Calculated properties

Q: What does DFT (PBEsol) give for Cd3HgO4 in Pm-3m?
A: The lowest zone-center optical phonon frequency (negative if imaginary) is 74.91 cm⁻¹.